Calculated properties

[DFT-PBEsol] In₂Pt, film, in (111) orientation,, ~15 Å thick, outermost In replaced by Sn: density of states within about 0.2 eV of the Fermi energy = 0.456 states/eV per atom
[DFT-PBE] vacancy-ordered double perovskite Cl₆Rb₂W(111) surface, thickness t = 5.7 Å: density of states within about 0.2 eV of the Fermi energy = 1.312 states/eV per atom
[LDA (VWN)] SnTeZr(100) surface [No. 129], thickness t = 10.3 Å: density of states within about 0.2 eV of the Fermi energy = 0.453 states/eV per atom
[DFT-PBEsol] Ge₂NiPd(010) surface [No. 26], thickness t = 12.0 Å: density of states within about 0.2 eV of the Fermi energy = 0.473 states/eV per atom
[DFT-PBE] TiSi [Cmmm], (010) surface, 4.1 Å film: density of states within about 0.2 eV of the Fermi energy = 0.511 states/eV per atom
[optB88-vdW] RbRu2Ge2 [Fddd], (010) surface, 5.3 Å film: density of states within about 0.2 eV of the Fermi energy = 1.032 states/eV per atom
[rev-vdW-DF2] tetragonal WSi2 [I4/mmm], (001) surface, 15.7 Å film: density of states within about 0.2 eV of the Fermi energy = 0.360 states/eV per atom
[DFT (LDA)] alpha-MoSi₂(001) surface [No. 139], thickness t = 11.7 Å: density of states within about 0.2 eV of the Fermi energy = 0.346 states/eV per atom
[DFT (LDA)] fluorite-type CoSi₂(111) surface, thickness t = 6.1 Å: density of states within about 0.2 eV of the Fermi energy = 0.557 states/eV per atom
[DFT (r2SCAN)] FeNi(112̄0) surface [No. 187], thickness t = 7.4 Å (remark: doubtful): density of states within about 0.2 eV of the Fermi energy = 0.760 states/eV per atom, spin polarization near EF = -65.61 %
[DFT (r2SCAN)] NiSi [Pmmn], (001) surface, 14.0 Å film: density of states within about 0.2 eV of the Fermi energy = 0.379 states/eV per atom
[DFT (r2SCAN)] NV [No. 194]: density of states within about 0.2 eV of the Fermi energy = 0.487 states/eV per atom, average Fermi velocity = 2.673 10⁵ m/s
[DFT-PBE] Al₂Cu, film, in (101) orientation,, ~8 Å thick, outermost Cu replaced by Zn (remark: doubtful): density of states within about 0.2 eV of the Fermi energy = 0.366 states/eV per atom
[DFT-PBE] WC-type NNb(112̄0) surface, thickness t = 5.9 Å: density of states within about 0.2 eV of the Fermi energy = 0.643 states/eV per atom
[DFT (r2SCAN)] C54-Si₂Ti(001) surface, thickness t = 10.7 Å: density of states within about 0.2 eV of the Fermi energy = 0.534 states/eV per atom
[PW91] ordered Ta₀.₅Nb₀.₅As₀.₅P₀.₅(010) surface [No. 44], thickness t = 8.5 Å: density of states within about 0.2 eV of the Fermi energy = 0.735 states/eV per atom